a-InGaZnO4 (low density, 4.75 g/cc), Ga atom (bonded to 4 O; 3.81 Å from the defect) at interstitial H (charge -1; as H on metal; nearest metals Zn at 1.7 Å, In at 2.1 Å, Zn at 2.9 Å, In at 2.9 Å and Ga at 3.3 Å)
functional: HSE06 on r2SCAN geometries
remark: such values missed their lab check; a learned potential made the glass; usually not the lowest form at this charge
⁷¹Ga NMR quadrupolar coupling parameter C_Q: -21.7 MHz